Calculated properties

Crystal	Space group	System	Theory	Remark	Result
RhCu2Al4	Cmmm	neutral Al-on-Rh antisite, 42-atom cell, from the pure elements	hybrid DFT (HSE06)	doubtful: it includes the strain energy of another functional's geometry	defect formation energy 3.5 eV
HfPtSi	Pnma	As substitutional on Si, 1-in-8 replacement	TM	-	energy of substitution 0.8 eV
Mo2Si3C5	Cm	-	hybrid DFT (HSE06)	-	average DOS within approximately ±0.4 eV of the Fermi level 0.188 states/eV per atom
Ir3Ge(1 0 1) surface	I4/mcm	film thickness 6.6 Å	PET-OMat-S (machine-learned potential)	-	surface energy per unit area 1.7 J/m^2
Mg3CdHgSeTe4	P1	-	PET-OMat-S+D3(BJ) (machine-learned potential)	-	polycrystalline shear modulus in the Voigt-Reuss-Hill approximation 12.36 GPa; VRH Young's modulus 33.66 GPa; maximum phonon frequency at Γ (simulation cell) 284.4 cm⁻¹; E_mix (ref. Cd4HgSeTe4 and Mg4HgSeTe4, both I-4) -0.092 meV atom⁻¹; Poisson's ratio (Hill) 0.362; longitudinal sound speed in the polycrystalline material 3.369 km s⁻¹
NiSi2	Fm-3m	-	DFT-LDA	-	average DOS within approximately ±0.4 eV of the Fermi level 0.289 states/eV per atom
RbKAg2Te2(11-20) surface	P-3m1	film thickness 9.5 Å	DFT (r2SCAN)	-	surface energy per unit area 0.4 J/m^2
CsCl-type ScAu(1 1 0) surface	-	film thickness 9.5 Å	DFT (PBEsol)	-	average DOS within approximately ±0.2 eV of the Fermi level 0.930 states/eV per atom
Al3BN2P2	P3m1	neutral N vacancy defect (next to 1 B), 32-site supercell, all Δμ = 0 relative to the elemental phases	r²SCAN+rVV10	-	defect formation energy 5.1 eV
PtPd4Cu3	Pmma	neutral Pt vacancy, 32-atom cell	optB88-vdW	-	average DOS within approximately ±0.4 eV of the Fermi level 0.958 states/eV per atom
antiperovskite Ba3SnO	Pm-3m	Cl substituting for O, 1 in 8	DFT (PBEsol)	doubtful	total magnetization of the cell 0.384 μB; largest local magnetic moment (spin contribution) 0.006 μB
Mg7Zn	P3m1	neutral Mg-on-Zn antisite, 72-atom cell	DFT (PBEsol)	-	average DOS within approximately ±0.4 eV of the Fermi level 0.363 states/eV per atom
Sc2CoAl8	P4/mmm	-	HISS	-	average DOS within approximately ±0.4 eV of the Fermi level 0.243 states/eV per atom
In3Al2Sb5	I-4m2	neutral In vacancy (site 1 of 2), 30-atom cell	hybrid DFT (HSE06)	-	calculated widest band gap in the vicinity of the Fermi level 0.709 eV; calculated energy gap between occupied and unoccupied states 0.000 eV
Pb2TaRuO6	R-3	-	SevenNet-l3i5 (machine-learned potential)	-	c11 200.2 GPa; c12 201.4 GPa; c13 138.6 GPa; c33 224.1 GPa; c44 30.42 GPa
MgHf3Pd4	P4/mmm	neutral Hf vacancy defect (site 3 of 3), supercell of 32 atoms	DFT (PBEsol)	-	average DOS within approximately ±0.4 eV of the Fermi level 0.721 states/eV per atom
Ag3NO3Se	R3c	Br substitutional on Se, 1-in-4 replacement	PET-OMat-S (machine-learned potential)	-	energy of substitution 4.1 eV
ZnSb2(0 0 1) surface	P43212	film thickness 10.5 Å	r²SCAN+D3(BJ)	doubtful: it includes the strain energy of another functional's geometry	surface energy per unit area 0.4 J/m^2
Cu3Au5	Amm2	-	BEEF-vdW	-	average DOS within approximately ±0.4 eV of the Fermi level 0.297 states/eV per atom
ZnNbF6	P312	neutral F vacancy defect, 24-site supercell, all Δμ = 0 relative to the elemental phases	DFT (PBEsol)	-	defect formation energy 4.1 eV
Rh7Co	Fm-3m	Ag substitutional on Rh (next to 12 Rh), 1-in-28 replacement	DFT (r2SCAN)	not the ground state; doubtful	total magnetization of the cell 16.75 μB
BaIn2Te4(1 0 1) surface	P4/nbm	film thickness 5.4 Å	DFT (PBEsol)	-	surface energy per unit area 0.3 J/m^2
Li2YO6I	R-3	-	SevenNet-l3i5 (machine-learned potential)	without LO-TO splitting	highest-frequency Γ mode without LO–TO splitting 705 cm⁻¹
AuSn2Sb	R3m	neutral Au vacancy defect, supercell of 28 atoms	MS-B86bl	-	average DOS within approximately ±0.4 eV of the Fermi level 0.497 states/eV per atom